First-principles data

When orthorhombic perovskite neodymium scandate (temperature: 300, grain: 20, mass of: Sc, mass: 69.7) is calculated with Boltzmann equation in the hybrid HSE06, with Sc's mass set to 69.7, the κC/(κP + κC) at T = 300 K (phonon BTE, HSE06, mass substitution on one element) is 8.45 %, the 4ph share of the total scattering rate of heat-carrying phonons at 300 K (HSE06 phonon BTE, mass substitution on one element) is 10.9 %, the MFP above which phonons carry half of the heat at 300 K (HSE06 Boltzmann transport, mass of one element altered) is 65.6 nm, the a-axis lattice thermal conductivity at 300 K (BTE, HSE06, atomic mass of one element modified) is 4.56 W/(m·K), the lattice thermal conductivity along the b axis at 300 K from the Boltzmann transport equation in HSE06 with the atomic mass of one element changed is 4.74 W/(m·K) and the c-axis κL at 300 K (HSE06, phonon BTE, one element's mass modified) is 5.24 W/(m·K). We ran r²SCAN+rVV10 on Y5AsTe4 (space group I4/mmm) and found that its mass density is 6.07 g cm⁻³, its formation energy with respect to competing phases is 35 meV/atom, its cohesive energy per atom is 5.09 eV atom⁻¹ and its DOS(EF) is 0.40 per eV per atom. When Ca1 Hf1 N2 (space group No. 166) is calculated with BSE on r²SCAN, the N K-edge XLD is 0.49 Mb and the BSE core-exciton binding energy of the first N K-edge peak is -1.2 eV. When the (110) surface plane of La2 O1 Sb1 (space group No. 129) is calculated with DFT (r2SCAN), the WF is 2.1 eV. We ran Boltzmann equation in r²SCAN on Ca2 Mn3 O8 (space group No. 12) (temperature: 300) (remark: without scattering by spins) and found that its orientation-averaged phonon thermal conductivity at 300 K from r²SCAN Boltzmann transport calculations is 16.04 W/(m·K), its minimum principal component of κph(300 K) from the BTE at the r²SCAN level is 11.92 W/(m·K) and its ratio of largest to smallest principal lattice thermal conductivity at 300 K from the phonon Boltzmann equation at the r²SCAN level is 1.63. We ran Boltzmann equation in the hybrid HSE06 on Cd2ZnSe2S (space group Cm) (temperature: 300) and found that its average lattice thermal conductivity at 300 K (HSE06) is 7.85 W/(m·K), its lattice thermal conductivity along the least conductive direction at 300 K (BTE, HSE06) is 7.12 W/(m·K), its anisotropy factor κ_lat(max)/κ_lat(min) at T = 300 K from the BTE with the HSE06 hybrid functional is 1.17, its HSE06-BTE average phonon linewidth normalized by frequency at 300 K is 1.66 % and its proportion of lattice thermal conductivity due to interband phonon tunnelling at 300 K (Boltzmann transport, HSE06) is 0.94 %. When NdCu4Hg (space group F-43m) is calculated with DFT (r2SCAN) (remark: 4f moments left out), the net magnetic moment μ is 0.0 μB per atom. When As2 S1 Te2 (space group No. 166) is calculated with hybrid DFT (HSE06), the computed smallest valence-to-conduction band separation at the same k-point is 1.07 eV and the computed energy gap including spin-orbit interaction is 0.82 eV.